Calculated properties

The (101) surface plane of tetragonal Co1 Pd7 (I4/mmm) (top layer half a layer of Co, then Pd) was studied in r2SCAN, where its tensile surface stress averaged over directions equals 1.8 N/m.